Within GFN1-xTB (tight binding), willemite-II Si3N4 in I-43d (+1.5% biaxial strain in the (001) plane) is found to have a CBM effective mass of 0.74 m_0. When Si3N4 (amorphous) is measured, the electron mass is 0.5 m_e (film, approximate value). hexagonal lithium peroxide in P6₃/mmc, no. 194 was studied in PBEsol, where its CBM effective mass equals 0.90 m_0. RbIBr in Cm (on the lattice of CsIBr) was studied in PBEsol (remark: doubtful), where its CBM effective mass equals 0.42 m_0. Rb₄HgP₂ in R3̄m, no. 166 was studied in r2SCAN, where its CBM effective mass equals 0.30 m_0. K₂YBiS₄ in P2/m, no. 10 was studied in LDA, where its CBM effective mass equals 0.41 m_0. Within PBEsol, Sn3Si3N8 in C2 (+0.5% uniaxial strain along [001]) is found to have a CBM effective mass of 0.25 m_0. Within LDA, CsSrCO3F in P-6m2 is found to have a CBM effective mass of 0.50 m_0. C₁₄H₁₂N₂O₄ in P1̄, no. 2 was studied in PBEsol+D3(BJ) (remark: doubtful), where its CBM effective mass equals 3.01 m_0. Within r2SCAN, PbCd2ZnSe4 in P1 (P1 order with 58% unlike pairs) is found to have a CBM effective mass of 0.41 m_0. Within TPSS, BaPbSn₂O₆ in Pmm2, no. 25 is found to have a CBM effective mass of 0.24 m_0. Cd2HfTiO6 in R3 (+3% uniaxial strain along [0001]) was studied in r2SCAN, where its CBM effective mass equals 0.82 m_0. Within PBEsol, YGa₂AlN₄ in C2/m, no. 12 is found to have a CBM effective mass of 0.34 m_0. Within r2SCAN+D3(BJ), C₁₈H₁₆N₂O₄ in P1̄, no. 2 (external pressure of 1.5 GPa) (remark: doubtful) is found to have a CBM effective mass of 2.75 m_0. Within HSE06+D3(BJ), C₁₈H₁₀Cl₂O₂Se₂ in P1̄, no. 2 (remark: doubtful) is found to have a CBM effective mass of 5.08 m_0. monoclinic yttria (biaxial ε∥ = +3%, (010) plane) was studied in r2SCAN, where its CBM effective mass equals 1.12 m_0. Within PBEsol, NaLaZr2O6 in R3 (-1.5% uniaxial strain along [1-100]) is found to have a CBM effective mass of 1.41 m_0. Within r2SCAN, Sr₃V₂O₈ (strontium orthovanadate) in R3̄m, no. 166 (biaxial ε∥ = -1.5%, (0001) plane) is found to have a CBM effective mass of 2.21 m_0. PbSnS₂ in Amm2, no. 38 (biaxial ε∥ = +1%, (001) plane) was studied in MS0, where its CBM effective mass equals 0.22 m_0. t-hafnia (ε_[110] = -0.8%, uniaxial) was studied in HSE06, where its CBM effective mass equals 0.84 m_0. Within HLE16, K₂CdSnCl₆ in R3, no. 146 (in the unit cell of K₂CdSnBr₆) (remark: doubtful) is found to have a CBM effective mass of 0.67 m_0. Within LDA, PbO (lead(II) oxide) in Cmce, no. 64 (in the unit cell of SnO) is found to have a CBM effective mass of 0.27 m_0. Within r2SCAN+D3(BJ), CS₂ (carbon disulfide) in Pbcn, no. 60 (remark: doubtful) is found to have a CBM effective mass of 1.36 m_0. Within optB86b-vdW, Na₂TlNbO₄ in I4̄2m, no. 121 (biaxial ε∥ = -1%, (110) plane) is found to have a CBM effective mass of 0.67 m_0. AsSeI in C2/m, no. 12 was studied in AK13 (remark: doubtful), where its CBM effective mass equals 0.50 m_0.